When a F dopant on an O site neighboring the O vacancy in monoclinic hafnium oxide (charge -1, on the O site with 4 Hf at 2.14 to 2.25 Å and the O site with 3 Hf at 2.04 to 2.14 Å, atom: Hf with 5 O at 2.07 to 2.25 Å and 1 F at 2.22 Å, 1.9 Å from the defect) is calculated with r2SCAN ΔSCF (remark: such values missed their lab check, which had only other elements; the frozen core may make Hf's shifts 10 to 20% too large), the Hf 4f core-level binding energy shift from the defect-free crystal is -2.18 eV, the initial-state Hf 4f binding-energy shift with respect to the pristine crystal is -1.20 eV and the final-state term of the Hf 4f CLS (referenced to the defect-free bulk) is -0.98 eV.